Calculated properties

Q: What does DFT (LDA) give for Ta4CoSi (space group I422) (uniaxial [110] strain of +1.6%)?
A: The density of states within about 0.2 eV of the Fermi level is 0.901 states/eV per atom, the energy relative to the unstrained cell is 3.625 meV/atom and the uniaxial stress, positive in tension is 4.764 GPa.

Q: What does DFT-PBEsol give for TiNb5 (space group Cmmm) (P = 10 GPa)?
A: The density of states within about 0.2 eV of the Fermi level is 1.468 states/eV per atom.

Task: estimate the GW (G₀W₀@PBEsol) result for B2 FeAl.
Answer: density of states within about 0.2 eV of the Fermi level 1.166 states/eV per atom and spin polarisation near the Fermi level -77.46 %

Task: estimate the DFT-HSE06 result for Au3AsTe4 (space group I-42m) (under biaxial strain of +1.5% in the (001) plane).
Answer: density of states within about 0.2 eV of the Fermi level 0.228 states/eV per atom, energy relative to the unstrained cell 1.802 meV/atom and mean in-plane stress, positive in tension 0.652 GPa

Task: estimate the MS-PBEl result for Mo2RhCu (space group Pmmm) (in the Mo2RhPt lattice).
Answer: density of states within about 0.2 eV of the Fermi level 0.669 states/eV per atom and mean Fermi velocity 4.467 10⁵ m/s

Q: What does optB86b-vdW give for TiGaSi (space group Cmcm) (at 12 GPa)?
A: The density of states within about 0.2 eV of the Fermi level is 0.477 states/eV per atom.

Q: What does LDA (VWN) give for TiNbGe (space group P4/nmm)?
A: The density of states within about 0.2 eV of the Fermi level is 0.651 states/eV per atom.

Task: estimate the LAK result for CoPtSi4 (space group P4/mmm) (P = 3 GPa).
Answer: density of states within about 0.2 eV of the Fermi level 0.209 states/eV per atom

Q: What does DFT-r2SCAN give for TiLi2 (space group P6/mmm) (in the TiAg2 lattice)?
A: The density of states within about 0.2 eV of the Fermi level is 0.785 states/eV per atom, the mean Fermi velocity is 2.968 10⁵ m/s, the Drude plasma energy (mean over directions) is 3.540 eV, the Drude plasma energy (in the basal plane) is 3.179 eV, the Drude plasma energy (along c) is 4.169 eV and the resistivity times mean free path, ρλ (mean over directions) is 14.19 10⁻¹⁶ Ω m².

Q: What does BLYP give for MnCo2Sn4 (space group R-3m)?
A: The density of states within about 0.2 eV of the Fermi level is 0.402 states/eV per atom.

Q: What does TM give for Zr2Ge (space group I4/mcm)?
A: The density of states within about 0.2 eV of the Fermi level is 0.483 states/eV per atom.

Task: estimate the MGGAC result for FrAgF5 (space group C2/m) (+2% biaxial strain in the (010) plane).
Answer: density of states within about 0.2 eV of the Fermi level 0.077 states/eV per atom